Formula	Case	Method	Remark	Arrhenius activation energy referenced to the adsorbed state at 250 °C [eV]	log10 of the rate constant from the adsorbed state in s⁻¹ at 250 °C	lg of the reactive collision probability at the surface at 250 °C
amorphous Ta2O5 surface with an OH density of 4.7 nm⁻²	reaction O-H* + Si(nPr)(OMe)3 → O-Si(nPr)(OMe)2* + MeOH (Si(nPr)(OMe)3 = trimethoxy(propyl)silane), 1.27 nm² supercell, gas pressure 10 Pa	transition-state theory on rev-vdW-DF2//r2SCAN+rVV10	this method missed its lab check on sticking probabilities; one patch of a glass that a learned potential made; the saddle may be that of another motion; the slab has a lower form	0.94	4.0	-5.9